Calculated properties

Calculations on a Pca2_1 HfO₂ (011) slab in vacuum (4 cation layers) (c as the polar axis, uptake of 3 H₂O per surface plus transfer of 1 H⁺ from the positive to the negative surface, cell area 37 Å²) with one-shot HSE06 on r2SCAN+rVV10 orbitals and geometries (remark: not checked against measurements; some molecules are loosely bound and turn easily; sensitive to the arrangement of H; the k-mesh can miss a band edge) yield an E_vac − E_CBM(bulk) at the positive polar face of 1.10 eV and an electron affinity χ of the negatively poled surface, referenced to the bulk conduction band minimum of 1.23 eV.
With r2SCAN+rVV10, we obtain for a free-standing (011) film of 8 cation layers cut from monoclinic (P21/c) Hf0.5Zr0.5O2 (Hf and Zr in alternate planes, with 1 × (O replaced by 2 F) on each face per 38 Å² cell) (remark: not checked against measurements; the k-mesh can miss a band edge) an E_vac − E_CBM(bulk) at the surface with the higher vacuum level of 4.00 eV and an E_vac − E_CBM(bulk) at the face with the lower vacuum level of 3.97 eV.
With r2SCAN+rVV10, we obtain for a free-standing (111) film of 5 cation layers cut from polar orthorhombic (Pca21) ZrO2 (polar axis c, with 1 × (O replaced by 2 F) on each face per 46 Å² cell) (remark: not checked against measurements; it may have no barrier to the lower form; only metastable; the k-mesh can miss a band edge) an E_vac − E_CBM(bulk) at the positive polar face of 3.12 eV and an electron affinity χ of the negatively poled surface, referenced to the bulk conduction band minimum of 4.38 eV.